formula & space group & case & method & remark & result \\
\hline
CsCuZnSe$_2$ & Cmme, no. 67 & - & HSE06 & - & calculated widest gap near the Fermi level 3.016 eV; calculated gap between filled and empty levels 3.016 eV \\
Sc2PAs & R-3m & (11-20) surface, 5.6 Å film & SCAN+rVV10 & doubtful: it includes the strain energy of another functional's geometry & surface energy 1.8 J/m² \\
Ag$_3$SnSe$_4$ & I$\bar{4}$2m, no. 121 & Cu on the Ag site (CuAg) (site 2 of 2), 1 in 12 & r²SCAN & - & density of states within about 0.4 eV of the Fermi level 0.538 states/eV per atom \\
AuSn$_5$P$_4$ & I4/mmm, no. 139 & (100)-oriented surface, 7.8 Å film & PBEsol & - & surface energy 0.6 J/m² \\
NbSn2 & I4/mcm & - & PBEsol & - & density of states within about 0.2 eV of the Fermi level 0.623 states/eV per atom \\
NaHf$_2$N$_3$ & P$\bar{3}$m1, no. 164 & - & PBEsol & - & calculated widest gap near the Fermi level 1.843 eV; calculated gap between filled and empty levels 1.843 eV \\
Ba$_2$MnO$_4$ & I4/mmm, no. 139 & - & r²SCAN & not the ground state & energy of formation -2.7 eV per atom \\
Co$_3$PdNi & R3m, no. 160 & - & PET-OMat-S (machine-learned potential) & - & energy of formation 0.1 eV per atom \\